r²SCAN predicts that hexagonal Co₃Ru (P-6m2) has a density of states N(E) averaged over approximately EF ± 0.2 eV of 0.985 states/eV per atom, a mean Fermi speed of 3.260 10⁵ m/s, a spin polarisation near the Fermi level of -18.56 % and a maximum spin magnetic moment on a single atom of 1.936 Bohr magnetons.

r²SCAN gives TiMoRu3Co3 (P4mm) (at 4 GPa) a density of states N(E) averaged over approximately EF ± 0.2 eV of 1.067 states/eV per atom.

optB88-vdW predicts that Ti2VCN2 (P-3m1) (+1.6% uniaxial strain along [0001]) (remark: doubtful) has a density of states N(E) averaged over approximately EF ± 0.2 eV of 0.496 states/eV per atom.

LDA predicts that C15 ZrV2 (Fd-3m) (-2.4% biaxial strain in the (001) plane) has a density of states N(E) averaged over approximately EF ± 0.2 eV of 1.643 states/eV per atom, an elastic strain energy of 7.085 meV/atom and an average of the two in-plane principal stresses (tension taken as positive) of -2.943 GPa.